Calculated properties

[RPBE] intergranular diffusion of H along the Σ5 (310)[001] symmetrical tilt boundary in fcc Cu (remark: the same calculation in r2SCAN missed its lab check): Arrhenius activation energy for diffusion along [001], including any point-defect formation term = 0.18 eV, Arrhenius activation energy for diffusion along [1-30], including any point-defect formation term = 0.21 eV, activation energy difference relative to bulk diffusion, along the easiest direction = -0.14 eV, activation energy in the easiest direction minus the bulk value, plus the segregation energy = -0.32 eV